Calculated properties

At the PBEsol+DMFT level, the neutral Nb vacancy in Mn3NbTi2 [#123] (cell size N_atoms = 24) shows a largest local d moment surviving at long times in the paramagnet of 1.263 μB and a largest instantaneous d-shell moment m_inst of 2.346 μB. According to DFT (LDA), a freestanding sheet of SnMgO2 [#25] (1-layer-thick film) has a cleavage energy E_cl of 0.3 J/m2. According to DFT (LDA), CuIr [#12] has an electronic density of states near the Fermi level (within about 0.2 eV) of 1.082 states/eV per atom. At the DFT (r2SCAN) level, Zr incorporated on the vanadium sublattice in A15 V3As [#223] (1 of 24 replaced) shows a lattice constant a of 4.741 Å, a mean distance between the dopant and its 14 nearest neighbours of 2.807 Å and a volume change per atom of 2.385 %. At the HISS level, the neutral He interstitial in Cd3AsI3 [#6] (cell size N_atoms = 28) shows a calculated largest energy gap near the Fermi level of 2.145 eV and a calculated E_LUMO − E_HOMO of 2.145 eV. According to DFT (LDA), Ca incorporated on the Mg sublattice in MgLi2Cl4 [#65] (1 of 4 replaced) has a calculated largest energy gap near the Fermi level of 5.696 eV and a calculated E_LUMO − E_HOMO of 5.696 eV. At the DFT-PBEsol level, the (100) surface of MgPt5Pd2 [I4/mmm] (9.7 Å film) shows an electronic density of states near the Fermi level (within about 0.2 eV) of 1.182 states/eV per atom. According to optPBE-vdW, Sc incorporated on the Pd sublattice (site 1 of 2) in α-Pd3Nb (1 of 27 replaced) (remark: doubtful: it includes the strain energy of another functional's geometry) has an energy of substitution of 0.1 eV. At the SCAN+rVV10 level, the (010) surface of SnGeBi2Se5 [Cm] (8.7 Å film) shows an ionisation energy of 4.9 eV. At the hybrid DFT (HSE06) level, the (10-10) face of Cu5Si [#189] (t_film = 15.2 Å) shows an electronic density of states near the Fermi level (within about 0.2 eV) of 0.256 states/eV per atom. According to DFT-PBEsol, the (110) face of ordered Mg0.8Zn0.2In [#123] (t_film = 6.7 Å) has a surface formation energy of 0.7 J/m2. At the MACE-MPA-0+D3(BJ) (machine-learned potential) level, ordered Cs0.5Rb0.5K2OCl [#83] shows an E_f of -1.6 eV per atom. At the GFN1-xTB (tight binding) level, Cu21SiGe2 [#71] (remark: doubtful: it includes the strain energy of another functional's geometry) shows an alloy formation enthalpy from the Fm-3m parent compounds Cu7Si and Cu7Ge of -9.618 meV/atom. At the RS-DDH level, a neutral In vacancy in Y2ScInN4 [Cmmm] (32-atom cell) (remark: doubtful: a hybrid seldom loses a moment, so this one has probably kept a false state from its start) shows a calculated largest energy gap near the Fermi level of 1.405 eV, a calculated E_LUMO − E_HOMO of 0.000 eV, a net spin magnetisation per cell of 0.000 μB and a maximum site-projected spin moment of 0.000 μB. According to DFT (r2SCAN), a neutral Ga vacancy (next to 4 Au and 8 Rh) in FeRh4AuGa2 [P4/mmm] (32-atom cell, from the pure elements) (remark: doubtful: it includes the strain energy of another functional's geometry) has an E_form of 2.8 eV. At the hybrid DFT (HSE06) level, Sb substituting for Pb (site 2 of 4) in Pb7HgTe8 [Pmmm] (1 in 14) shows a calculated E_LUMO − E_HOMO of 0.000 eV. At the DFT-PBEsol level, ordered Ge0.5Sn1.5SiC [#1] shows a volume per atom of 19 Å³ per atom. At the hybrid DFT (HSE06) level, the (010) face of Ga5AgCa6 [#65] (t_film = 23.0 Å) shows a calculated band gap E_g of 0.0 eV. At the hybrid DFT (HSE06) level, the (100) face of ScY2Ge2 [#127] (t_film = 3.6 Å) (remark: doubtful: it includes the strain energy of another functional's geometry) shows a surface formation energy of 1.6 J/m2. According to TASK, ZrY5N6 [#12] has an electronic density of states near the Fermi level (within about 0.4 eV) of 0.120 states/eV per atom. According to DFT (r2SCAN), TaC [#194] has a lattice constant a of 3.138 Å and a c-axis lattice parameter of 5.511 Å. According to PBEsol+DMFT, W incorporated on the Cu sublattice in orthorhombic CuSrO2 (W doping level: 25%) has a largest local d moment surviving at long times in the paramagnet of 0.000 μB and a largest instantaneous d-shell moment m_inst of 0.231 μB. At the WC level, the (110) face of ZnBa3N2O [#123] (t_film = 14.4 Å) shows a calculated band gap E_g of 0.4 eV. According to hybrid DFT (HSE06), the neutral Ba vacancy (next to 10 Au and 2 Cu) in CuAu3Ba2 [#69] (cell size N_atoms = 36) has an electronic density of states near the Fermi level (within about 0.4 eV) of 0.271 states/eV per atom.